Calculated properties

## pristine TiN(100), ordered monolayer of the thiol C11H25NS (R-SH → RS* + ½ H2, R = 11-aminoundecyl), molecular coverage 4.48 nm⁻², 2 per periodic cell
optB88-vdW on rev-vdW-DF2 geometries results
remark: not checked against measurements
ΔE_rxn per molecule (vs uncoated surface + gas, negative if favourable): -2.62 eV